Simulation summary

Ba$_3$AlP$_3$ [Cmce]
functional: strained cells' levels (r2SCAN, without spin-orbit coupling)
electron deformation potential: 3.2 eV

MgHg$_2$Te$_3$ [Cc]
functional: strained cells' levels (r2SCAN, without spin-orbit coupling)
electron deformation potential: 4.8 eV

chalcopyrite BeSnAs$_2$ [I$\bar{4}$2d]
functional: strained cells' levels (r2SCAN, without spin-orbit coupling)
electron deformation potential: 1.6 eV

Mg3CdTe4 [P-43m]
functional: strained cells' levels (r2SCAN, without spin-orbit coupling)
electron deformation potential: 2.8 eV